Computed values

r²SCAN gives FeNiS4 (P21/c) (at 300 K) a cubic force at classical thermal amplitudes (% of harmonic) of 12, a four-phonon scattering as a percentage of all scattering of heat-carrying phonons of 5 and a Wigner coherence term as a percentage of total κ_L of 1.